1. Y2MgPdO5 (space group P4_2/mmc, No. 131): DFT (r2SCAN) total magnetic moment per atom 0.00 μB/atom
2. lithium cobalt vanadate (LiCoVO4) (space group C2/c, No. 15): r2SCAN+U total magnetic moment per atom 0.43 μB/atom
3. Au2RuS8 (space group P-1): optB86b-vdW total magnetic moment per atom 0.00 μB/atom
4. Fe6CoRh2 (space group I4/mmm, No. 139): DFT (r2SCAN) total magnetic moment per atom 2.39 μB/atom
5. ScHf(CN3)(CN2) (space group P21/m): r2SCAN+rVV10 total magnetic moment per atom 0.00 μB/atom
6. LuMoGe (space group P-62m, No. 189): DFT (r2SCAN) total magnetic moment per atom 0.00 μB/atom
7. Sn3Si3Bi (space group P1, No. 1): DFT (r2SCAN) total magnetic moment per atom 0.00 μB/atom
8. CrF3 (space group Imma): r2SCAN+U total magnetic moment per atom 0.00 μB/atom
9. La2MgPtSe5 (space group P2_1/c, No. 14): DFT (r2SCAN) total magnetic moment per atom 0.00 μB/atom
10. BaTiN2 (space group P4/nmm): DFT (r2SCAN) total magnetic moment per atom 0.00 μB/atom
11. (NO2)Zr6(SO4)5F15 (space group P1, No. 1): DFT (r2SCAN) total magnetic moment per atom 0.00 μB/atom
12. LiCrTaS3 (space group Cm, No. 8): r2SCAN+rVV10 (remark: the magnetic order is undecided) total magnetic moment per atom 0.00 μB/atom